Relaxed structures from a DFT study of W on Si's site at the Si core of the 90° Shockley partial in SiC (F-43m)

They can include metastable forms and reference structures, such as a clean host or a free molecule. Learned potentials proposed many of the starting structures, and made any amorphous part.

The defect in the dipole's cell (C288Si287W, charge +1, net moment 1 μB), relaxed in r2SCAN:
576
Lattice="15.0888 -15.1411 0.0158 16.9147 15.1411 -0.0209 0 0 12.3218" pbc="T T T"
Si 17.452 -12.278 0.013
C 12.055 -10.419 0.01
Si 13.835 -9.78 0.01
C 8.444 -7.888 0.017
C 13.824 -7.885 0.006
Si 15.607 -7.254 0.006
C 15.645 -5.363 0.004
C 20.927 -5.375 0.005
Si 22.701 -4.782 0.022
Si 6.609 -4.705 0.011
Si 17.432 -4.731 0.002
C 22.754 -2.898 0.023
C 27.848 -2.917 0.007
C 6.553 -2.799 0.007
C 17.538 -2.843 0
Si 2.882 -2.195 0.011
Si 14.034 -2.202 0.001
C 2.622 -0.305 0.03
C 14.279 -0.316 0.001
Si 0.809 0.323 0.002
C 16.269 2.211 -0.004
C 27.268 2.155 0.005
Si 18.075 2.843 -0.007
Si 29.043 2.826 -0.006
Si 12.804 2.887 -0.004
C 18.15 4.734 0
C 23.548 4.68 0.028
C 12.853 4.754 0.004
Si 25.351 5.324 0.004
Si 14.622 5.373 0.001
Si 19.948 5.354 0.004
C 9.34 7.246 -0.003
C 14.633 7.251 0.005
C 19.967 7.254 0.002
Si 11.105 7.855 0.019
Si 16.4 7.886 -0.001
Si 21.758 7.885 0.007
C 11.083 9.716 0.047
C 16.366 9.774 -0.004
C 21.738 9.792 -0.004
Si 12.83 10.355 0.005
Si 18.131 10.409 -0.007
C 18.039 12.3 -0.015
Si 14.473 12.906 -0.017
Si 6.02 0.451 0.059
Si 10.833 0.481 0.112
Si 23.543 2.754 0.065
Si 24.525 -2.322 0.17
C 25.058 -0.5 0.606
C 26.592 -0.494 1.316
W 8.482 0.416 1.274
C 13.053 -12.938 1.547
C 14.738 -10.407 1.549
C 20.026 -10.35 1.535
Si 16.503 -9.768 1.548
C 11.132 -7.894 1.547
C 16.491 -7.882 1.545
C 21.774 -7.871 1.538
Si 12.931 -7.259 1.548
Si 23.547 -7.286 1.55
Si 18.259 -7.244 1.544
C 12.968 -5.357 1.547
C 18.292 -5.365 1.543
C 7.553 -5.306 1.549
Si 9.373 -4.689 1.514
Si 14.773 -4.731 1.545
Si 20.067 -4.748 1.545
C 20.15 -2.865 1.539
C 9.417 -2.751 1.463
C 14.878 -2.838 1.546
Si 11.334 -2.164 1.525
Si 16.696 -2.204 1.538
C 22.171 -0.38 1.488
C 16.93 -0.318 1.523
Si 13.474 0.332 1.544
Si 18.758 0.312 1.496
Si 30.175 0.31 1.511
C 3.255 2.235 1.537
C 13.63 2.218 1.536
C 18.956 2.2 1.527
C 8.418 2.404 1.493
Si 15.417 2.85 1.537
Si 20.792 2.804 1.532
Si 4.964 2.933 1.531
Si 10.2 2.947 1.53
C 15.489 4.735 1.541
C 20.844 4.709 1.542
C 26.244 4.662 1.539
C 10.215 4.796 1.54
Si 6.691 5.419 1.511
Si 11.987 5.383 1.545
Si 17.272 5.368 1.54
C 22.667 7.249 1.549
C 17.29 7.259 1.54
Si 13.748 7.873 1.547
Si 19.071 7.89 1.54
C 13.716 9.749 1.548
C 19.045 9.788 1.536
Si 15.465 10.395 1.536
Si 20.825 10.428 1.536
C 15.375 12.28 1.524
Si 17.113 12.93 1.524
C 16.892 14.821 1.518
Si 14.812 -12.295 1.551
Si 11.131 -9.811 1.552
Si 7.545 -7.242 1.559
C 23.543 -5.441 1.558
Si 25.294 -4.836 1.625
C 3.837 -2.811 1.555
Si 21.925 -2.27 1.553
Si 26.967 -2.33 1.555
Si 5.623 -2.15 1.568
C 5.32 -0.255 1.611
C 11.697 -0.295 1.564
Si 3.458 0.351 1.566
Si 26.268 2.723 1.552
Si 22.652 5.324 1.567
C 11.988 7.243 1.556
C 25.265 -2.994 1.715
C 24.383 2.106 1.656
Si 23.92 0.232 1.869
C 29.281 -0.338 3.011
Si 21.34 0.27 3.017
Si 27.403 0.263 2.963
C 15.713 -12.926 3.09
Si 17.457 -12.28 3.097
C 12.051 -10.427 3.089
C 17.393 -10.398 3.089
Si 13.833 -9.785 3.088
Si 19.143 -9.747 3.087
C 8.443 -7.891 3.097
C 13.824 -7.89 3.086
C 19.13 -7.88 3.084
Si 15.607 -7.255 3.085
Si 20.893 -7.264 3.082
Si 10.239 -7.244 3.085
C 15.646 -5.366 3.083
C 20.903 -5.41 3.085
C 10.261 -5.316 3.075
Si 22.67 -4.841 3.092
Si 6.653 -4.653 3.096
Si 12.084 -4.711 3.086
Si 17.432 -4.732 3.082
C 22.677 -3.017 3.089
C 27.851 -2.903 3.102
C 12.163 -2.809 3.092
C 17.535 -2.845 3.078
C 6.652 -2.676 3.098
Si 2.872 -2.198 3.09
Si 8.602 -2.159 3.059
Si 14.023 -2.195 3.087
Si 19.326 -2.22 3.076
C 9.139 -0.352 3.053
C 2.626 -0.306 3.091
C 14.275 -0.309 3.097
C 19.544 -0.333 3.054
Si 0.82 0.324 3.073
Si 16.095 0.325 3.077
Si 10.88 0.352 3.099
C 11.009 2.239 3.066
C 16.277 2.212 3.074
C 21.656 2.157 3.095
C 27.243 2.161 3.065
C 5.813 2.365 3.076
Si 18.082 2.841 3.071
Si 29.032 2.815 3.061
Si 12.788 2.858 3.078
Si 7.551 2.996 3.053
C 12.843 4.736 3.084
C 18.155 4.735 3.077
C 23.544 4.679 3.129
C 7.571 4.833 3.057
Si 25.351 5.321 3.087
Si 9.342 5.41 3.077
Si 14.618 5.364 3.082
Si 19.954 5.356 3.082
C 14.629 7.245 3.085
C 9.338 7.259 3.082
C 19.976 7.263 3.08
Si 11.109 7.851 3.102
Si 16.397 7.883 3.081
Si 21.771 7.899 3.085
C 11.093 9.701 3.129
C 16.363 9.771 3.076
C 21.764 9.826 3.076
Si 12.829 10.359 3.094
Si 18.127 10.406 3.074
C 18.032 12.296 3.064
Si 14.468 12.916 3.056
Si 6.016 0.521 3.193
Si 23.531 2.755 3.185
Si 24.358 -2.346 3.267
C 23.844 -0.513 3.732
Si 8.129 0.512 4.308
C 22.304 -0.5 4.404
C 26.736 -0.382 4.548
C 13.038 -12.941 4.623
Si 14.805 -12.301 4.629
C 14.733 -10.411 4.629
C 20.025 -10.354 4.635
Si 11.15 -9.789 4.63
Si 16.499 -9.771 4.629
C 11.142 -7.882 4.623
C 16.487 -7.885 4.626
C 21.774 -7.866 4.626
Si 12.936 -7.254 4.624
Si 23.546 -7.276 4.639
Si 7.543 -7.243 4.638
Si 18.256 -7.248 4.624
C 12.974 -5.356 4.62
C 18.287 -5.371 4.623
C 23.545 -5.424 4.645
C 7.55 -5.311 4.635
Si 20.06 -4.76 4.623
Si 9.37 -4.691 4.634
Si 14.777 -4.731 4.622
C 20.135 -2.888 4.62
C 3.814 -2.829 4.624
C 9.409 -2.773 4.642
C 14.885 -2.841 4.62
Si 21.907 -2.326 4.611
Si 26.962 -2.273 4.632
Si 5.581 -2.15 4.631
Si 16.698 -2.203 4.618
C 16.931 -0.317 4.614
Si 3.425 0.341 4.643
Si 13.444 0.339 4.646
Si 18.738 0.317 4.599
Si 30.153 0.307 4.571
C 3.25 2.233 4.624
C 13.634 2.221 4.619
C 18.944 2.206 4.615
C 8.429 2.329 4.56
Si 15.422 2.848 4.616
Si 20.772 2.819 4.62
Si 26.339 2.803 4.638
Si 4.966 2.921 4.63
Si 10.193 2.911 4.604
C 15.491 4.735 4.62
C 20.837 4.719 4.627
C 26.279 4.707 4.622
C 10.212 4.772 4.61
Si 22.645 5.336 4.649
Si 6.689 5.422 4.606
Si 11.984 5.374 4.627
Si 17.274 5.366 4.619
C 11.987 7.238 4.638
C 17.29 7.256 4.62
C 22.663 7.255 4.631
Si 13.749 7.869 4.627
Si 19.07 7.885 4.62
C 13.718 9.742 4.627
C 19.04 9.781 4.614
Si 15.465 10.396 4.616
Si 20.817 10.419 4.615
C 15.374 12.286 4.602
Si 17.113 12.931 4.602
C 16.892 14.823 4.585
Si 25.303 -4.824 4.684
C 25.28 -2.973 4.74
Si 11.301 -2.163 4.652
C 5.188 -0.276 4.67
C 11.594 -0.274 4.694
C 24.557 2.14 4.741
Si 24.989 0.258 4.954
C 7.805 -0.293 5.98
Si 21.511 0.261 6.047
Si 8.322 -2.158 6.102
C 19.629 -0.335 6.101
C 29.365 -0.341 6.128
Si 27.569 0.261 6.082
C 21.687 2.158 6.137
C 5.868 2.262 6.149
Si 7.579 2.945 6.113
C 7.574 4.798 6.132
Si 9.341 5.394 6.149
C 18.036 12.299 6.146
Si 14.474 12.907 6.144
C 15.707 -12.927 6.171
Si 17.451 -12.281 6.174
C 12.055 -10.421 6.171
C 17.391 -10.395 6.169
Si 13.835 -9.781 6.17
Si 19.14 -9.733 6.165
C 8.444 -7.888 6.178
C 13.824 -7.886 6.166
C 19.134 -7.862 6.164
Si 10.245 -7.255 6.166
Si 15.607 -7.253 6.166
Si 20.902 -7.242 6.164
C 15.646 -5.362 6.164
C 20.926 -5.373 6.168
C 10.279 -5.346 6.154
Si 22.7 -4.781 6.183
Si 6.601 -4.704 6.174
Si 12.095 -4.724 6.161
Si 17.432 -4.73 6.163
C 22.754 -2.897 6.184
C 27.849 -2.917 6.168
C 6.526 -2.809 6.17
C 12.2 -2.83 6.158
C 17.538 -2.841 6.159
Si 2.878 -2.197 6.173
Si 14.038 -2.199 6.161
Si 19.337 -2.217 6.152
C 2.626 -0.308 6.189
C 14.298 -0.315 6.162
Si 0.814 0.322 6.163
Si 16.095 0.324 6.15
Si 6.042 0.367 6.186
C 16.275 2.212 6.157
C 27.268 2.155 6.166
C 11.071 2.349 6.152
Si 18.078 2.844 6.154
Si 23.542 2.754 6.226
Si 29.043 2.825 6.155
Si 12.825 2.902 6.159
C 18.151 4.734 6.161
C 23.548 4.68 6.19
C 12.866 4.766 6.165
Si 25.351 5.324 6.166
Si 14.63 5.38 6.163
Si 19.949 5.354 6.165
C 9.339 7.246 6.158
C 14.636 7.256 6.166
C 19.966 7.253 6.163
Si 11.105 7.855 6.18
Si 16.401 7.888 6.161
Si 21.755 7.883 6.168
C 11.083 9.716 6.208
C 16.366 9.775 6.157
C 21.732 9.787 6.158
Si 12.83 10.356 6.166
Si 18.13 10.408 6.154
Si 24.525 -2.322 6.331
Si 10.925 0.503 6.287
C 25.058 -0.5 6.768
Si 8.824 0.507 7.302
C 26.592 -0.495 7.477
C 9.417 -2.748 7.606
C 22.17 -0.38 7.649
C 8.446 2.318 7.628
C 13.053 -12.938 7.708
Si 14.812 -12.296 7.712
C 14.737 -10.408 7.71
C 20.025 -10.358 7.692
Si 11.132 -9.813 7.712
Si 16.502 -9.768 7.709
C 11.134 -7.9 7.706
C 16.49 -7.882 7.706
C 21.773 -7.874 7.699
Si 12.932 -7.26 7.708
Si 23.545 -7.287 7.711
Si 7.546 -7.239 7.72
Si 18.258 -7.243 7.704
C 12.971 -5.358 7.706
C 18.291 -5.363 7.703
C 23.543 -5.442 7.719
C 7.554 -5.303 7.708
Si 9.374 -4.679 7.667
Si 14.775 -4.731 7.705
Si 20.066 -4.746 7.706
C 20.149 -2.864 7.7
C 3.829 -2.815 7.718
C 14.882 -2.837 7.706
Si 21.925 -2.269 7.714
Si 26.968 -2.33 7.716
Si 11.345 -2.158 7.681
Si 16.698 -2.202 7.699
Si 5.611 -2.149 7.731
C 11.76 -0.302 7.739
C 16.934 -0.316 7.687
Si 3.475 0.347 7.724
Si 13.504 0.328 7.714
Si 18.76 0.313 7.659
Si 30.178 0.31 7.674
C 3.255 2.231 7.695
C 13.644 2.219 7.7
C 18.957 2.201 7.689
Si 26.268 2.723 7.713
Si 20.793 2.805 7.694
Si 4.97 2.916 7.676
Si 15.424 2.851 7.7
Si 10.199 2.951 7.684
C 15.493 4.737 7.702
C 20.844 4.709 7.704
C 26.244 4.661 7.7
C 10.217 4.797 7.699
Si 22.653 5.325 7.728
Si 6.69 5.414 7.669
Si 11.989 5.384 7.704
Si 17.274 5.369 7.701
C 11.988 7.244 7.717
C 17.291 7.26 7.702
C 22.667 7.25 7.71
Si 13.749 7.874 7.707
Si 19.071 7.89 7.701
C 13.716 9.75 7.709
C 19.043 9.787 7.697
Si 15.466 10.395 7.697
Si 20.823 10.427 7.697
C 15.376 12.281 7.686
Si 17.115 12.93 7.686
C 16.9 14.821 7.682
Si 25.293 -4.836 7.786
C 5.324 -0.259 7.773
C 24.383 2.106 7.817
C 25.265 -2.994 7.876
Si 23.92 0.232 8.029
C 9.114 -0.292 9.002
Si 27.403 0.263 9.124
C 17.393 -10.399 9.248
Si 13.833 -9.785 9.249
Si 19.142 -9.747 9.239
C 13.824 -7.89 9.247
C 19.129 -7.879 9.242
Si 15.607 -7.255 9.246
Si 20.892 -7.263 9.24
Si 10.241 -7.249 9.24
C 15.646 -5.366 9.244
C 20.902 -5.409 9.245
C 10.267 -5.326 9.222
Si 12.087 -4.714 9.243
Si 17.431 -4.731 9.243
C 22.677 -3.017 9.249
C 12.173 -2.812 9.249
C 17.535 -2.845 9.24
Si 14.029 -2.194 9.247
Si 19.326 -2.219 9.238
Si 8.612 -2.122 9.173
C 19.544 -0.332 9.217
C 29.282 -0.338 9.172
Si 0.83 0.324 9.238
Si 10.873 0.343 9.237
Si 16.101 0.325 9.246
Si 21.34 0.27 9.179
C 11.009 2.235 9.218
C 16.279 2.212 9.239
C 27.244 2.16 9.226
C 5.811 2.365 9.228
Si 18.083 2.842 9.234
Si 29.032 2.815 9.222
Si 12.786 2.856 9.234
Si 7.565 2.965 9.166
C 12.843 4.735 9.243
C 18.156 4.736 9.239
C 7.575 4.812 9.202
Si 25.352 5.321 9.247
Si 9.34 5.406 9.232
Si 14.617 5.364 9.242
Si 19.955 5.357 9.243
C 14.629 7.245 9.245
C 9.337 7.256 9.243
C 19.977 7.264 9.241
Si 16.397 7.883 9.241
Si 21.772 7.902 9.246
C 16.363 9.771 9.238
C 21.767 9.829 9.237
Si 18.128 10.407 9.235
C 18.034 12.298 9.228
Si 14.468 12.916 9.217
C 15.715 -12.926 9.252
Si 17.458 -12.282 9.253
C 12.051 -10.428 9.25
C 8.444 -7.891 9.256
Si 22.67 -4.841 9.252
Si 6.657 -4.646 9.254
C 27.851 -2.904 9.263
C 6.657 -2.668 9.253
Si 2.876 -2.198 9.252
C 2.645 -0.304 9.26
C 14.289 -0.309 9.272
C 21.656 2.157 9.257
Si 23.531 2.755 9.347
C 23.545 4.679 9.29
Si 11.108 7.849 9.262
C 11.092 9.7 9.29
Si 12.829 10.358 9.255
Si 24.358 -2.347 9.428
Si 6.005 0.517 9.35
C 23.844 -0.513 9.892
Si 8.11 0.52 10.286
C 22.304 -0.5 10.565
C 9.437 -2.789 10.749
C 26.735 -0.382 10.709
Si 30.154 0.308 10.732
C 8.417 2.318 10.703
Si 10.179 2.902 10.75
Si 6.692 5.419 10.749
C 16.893 14.823 10.746
C 13.039 -12.941 10.784
Si 14.806 -12.3 10.789
C 14.734 -10.41 10.79
C 20.024 -10.345 10.789
Si 11.15 -9.788 10.791
Si 16.5 -9.771 10.788
C 11.142 -7.881 10.784
C 16.488 -7.886 10.787
C 21.776 -7.868 10.78
Si 12.936 -7.254 10.785
Si 23.547 -7.277 10.798
Si 7.545 -7.243 10.797
Si 18.256 -7.248 10.783
C 12.973 -5.356 10.782
C 18.287 -5.371 10.784
C 23.545 -5.425 10.805
C 7.556 -5.309 10.792
Si 20.06 -4.761 10.783
Si 25.303 -4.824 10.844
Si 9.381 -4.702 10.769
Si 14.777 -4.731 10.784
C 20.135 -2.889 10.781
C 3.827 -2.821 10.787
C 14.885 -2.842 10.783
Si 21.907 -2.326 10.772
Si 26.962 -2.273 10.793
Si 11.308 -2.172 10.802
Si 16.699 -2.203 10.781
Si 5.601 -2.145 10.794
C 16.933 -0.318 10.782
Si 3.437 0.345 10.819
Si 13.426 0.338 10.807
Si 18.739 0.317 10.763
C 3.252 2.235 10.785
C 13.623 2.218 10.781
C 18.944 2.206 10.778
Si 15.416 2.847 10.777
Si 20.773 2.819 10.782
Si 26.339 2.803 10.798
Si 4.96 2.937 10.77
C 15.488 4.734 10.782
C 20.837 4.72 10.788
C 26.279 4.707 10.783
C 10.208 4.765 10.768
Si 22.646 5.337 10.81
Si 11.979 5.37 10.784
Si 17.272 5.365 10.78
C 11.985 7.234 10.799
C 17.29 7.256 10.781
C 22.665 7.256 10.791
Si 13.747 7.866 10.787
Si 19.071 7.887 10.781
C 13.718 9.741 10.788
C 19.044 9.784 10.775
Si 15.464 10.396 10.777
Si 20.822 10.424 10.775
C 15.374 12.285 10.764
Si 17.114 12.931 10.764
C 25.28 -2.973 10.901
C 5.225 -0.265 10.868
C 11.55 -0.278 10.852
C 24.557 2.14 10.902
Si 24.989 0.258 11.115
C 8.059 -0.406 11.911
Si 8.387 -2.242 12.219
Si 21.512 0.26 12.209
Si 27.568 0.262 12.242
Si 7.569 2.969 12.247
C 15.709 -12.926 12.332
C 17.393 -10.393 12.33
Si 19.142 -9.73 12.324
C 19.135 -7.861 12.325
Si 10.244 -7.254 12.326
Si 20.904 -7.244 12.322
C 10.276 -5.342 12.312
Si 12.094 -4.724 12.323
C 12.194 -2.829 12.321
Si 19.337 -2.218 12.313
C 19.631 -0.336 12.263
C 29.364 -0.341 12.287
Si 16.086 0.323 12.312
C 21.688 2.158 12.298
C 5.851 2.31 12.308
C 11.032 2.323 12.311
C 7.574 4.812 12.285
Si 9.345 5.395 12.307
